Os (10-10) [P63/mmc] on a Sr4As2O (110) [I4/mmm] substrate by r2SCAN+rVV10 -> shortest nearest-neighbour distance across the interface 2.56 Å, interface dipole 4.29 eV
InGaO3 (10-10) [P63/mmc] on a WSe2 (0001) [P63/mmc] substrate, lattice match 2 by r2SCAN+rVV10 -> work of separation W_sep 0.428 J/m², shortest nearest-neighbour distance across the interface 2.89 Å, interface dipole 0.645 eV
P63/mmc MoSe2(0001) on P-3m1 BaMg2As2(0001), fit 2 by r2SCAN+rVV10 with HSE06 band edges -> barrier height for holes going from MoSe2 to BaMg2As2 -0.873 eV, barrier height for electrons going from BaMg2As2 to MoSe2 -1.05 eV
LiTa3O8 in C2/c by DFT (r2SCAN) -> E_f -3.05 eV/atom
SiC2N4 (100) [Pn-3m] on a SnO2 (110) [P42/mnm] substrate, lattice match 2 by r2SCAN+rVV10 -> work of separation W_sep 2.10 J/m², shortest nearest-neighbour distance across the interface 1.66 Å, interface dipole 2.08 eV
MgF2 (110) [P42/mnm] on a HfSe2 (0001) [P-3m1] substrate by r2SCAN+rVV10 -> work of separation W_sep 0.237 J/m², shortest nearest-neighbour distance across the interface 3.00 Å, interface dipole -0.0624 eV
Fd-3m MgAl2O4(100) on Pmc21 InGaN2(100) [wurtzite (11-20)] by r2SCAN+rVV10 with HSE06 band edges -> barrier height for holes going from MgAl2O4 to InGaN2 -2.56 eV, barrier height for electrons going from InGaN2 to MgAl2O4 3.11 eV
Pd(111) on TiO2-ended BaTiO3(001) (cubic perovskite structure) by r2SCAN+rVV10 with HSE06 band edges -> electron barrier height 0.499 eV
TiMo5(1 0 -1) in C2/m by DFT (r2SCAN) -> surface energy γ 3.13 J/m²
ZrSi2 (001) [Cmcm] on a CaP (10-10) [P-62m] substrate by r2SCAN+rVV10 (remark: this method failed a lab check: work of separation) -> work of separation W_sep 1.76 J/m²
Ge/AlGaAs (Al fraction 0.0625) heterojunction on a (110) GaAs substrate by HSE06 with spin–orbit coupling -> barrier height for holes going from Ge to Al0.0625Ga0.9375As 0.628 eV, theoretical bandgap of Ge 0.711 eV, theoretical bandgap of Al0.0625Ga0.9375As 1.38 eV
TiMnFe4 in F-43m by DFT (r2SCAN) -> compression modulus 155 GPa
CdSe (11-20) [P63mc] covered by NbGa3 (101) [I4/mmm] by r2SCAN+rVV10 with HSE06 band edges (remark: this method failed a lab check: a barrier's change between two metals on one substrate) -> electron barrier height -0.188 eV, hole barrier height 1.65 eV
LiGa (111) [Fd-3m] on a Hf3AlN (001) [Cmcm] substrate by r2SCAN+rVV10 -> work of separation W_sep 1.98 J/m², shortest nearest-neighbour distance across the interface 1.84 Å, work function difference (LiGa minus Hf3AlN) -0.590 eV
I-42d CuAlS2(101) on P-3m1 BaMg2Bi2(0001), fit 2 by r2SCAN+rVV10 with HSE06 band edges -> barrier height for holes going from CuAlS2 to BaMg2Bi2 -1.47 eV, barrier height for electrons going from BaMg2Bi2 to CuAlS2 1.09 eV
Zr (0001) [P63/mmc] on a Ta2Si (112) [I4/mcm] substrate, lattice match 2 by r2SCAN+rVV10 -> work of separation W_sep 4.15 J/m², shortest nearest-neighbour distance across the interface 2.60 Å, work function difference (Zr minus Ta2Si) 0.166 eV
AlGaN2 (100) [Pmc21] [wurtzite (11-20)] on a MgTi2O5 (110) [Cmcm] substrate by r2SCAN+rVV10 -> work of separation W_sep 2.20 J/m², shortest nearest-neighbour distance across the interface 1.81 Å, interface dipole 0.770 eV
P42/mnm TaO2(100) on P-3m1 BaMg2P2(0001) by r2SCAN+rVV10 -> shortest nearest-neighbour distance across the interface 1.97 Å, interface dipole 0.587 eV
ZrGe2 (010) [Cmcm] on a ZrO2 (100) [P42/nmc] substrate by r2SCAN+rVV10 (remark: this method failed a lab check: work of separation) -> work of separation W_sep 1.67 J/m²
LiO (0001) [P63/mmc] on a KNO3 (11-20) [R3m] substrate by r2SCAN+rVV10 -> work of separation W_sep 0.577 J/m², shortest nearest-neighbour distance across the interface 1.95 Å, interface dipole -0.802 eV
Fe (110) [Im-3m] on an AgCoO2 (10-10) [P63/mmc] substrate by r2SCAN+rVV10 -> shortest nearest-neighbour distance across the interface 1.87 Å, interface dipole -0.0552 eV
Zr2MoPd in Fm-3m by DFT (r2SCAN) -> mass per unit volume 8.71 g cm⁻³, formation energy with respect to competing phases 61 meV/atom, energy of cohesion 5.62 eV/atom, N(E_F) 0.43 per eV per atom
CaGe2O5 (10-1) [P-1] covered by ZrSi2 (010) [Cmcm], lattice match 3 by r2SCAN+rVV10 with HSE06 band edges (remark: this method failed a lab check: a barrier's change between two metals on one substrate) -> electron barrier height 1.42 eV, hole barrier height 3.25 eV
Cu (111) [Fm-3m] on a Ca2SiO4 (100) [Pnma] substrate, lattice match 2 by r2SCAN+rVV10 (remark: this method failed a lab check: work of separation) -> work of separation W_sep 0.750 J/m²